Sr2AcYO4I2 [Amm2, No. 38] was studied in r²SCAN, where its Y–neighbour distance averaged over the 4 closest atoms equals 2.193 angstrom.